Simulation summary

Within DFT-r2SCAN, the (100) surface of ScAlO3 perovskite (Pnma) is found to have a surface energy of 1.82 J m-2.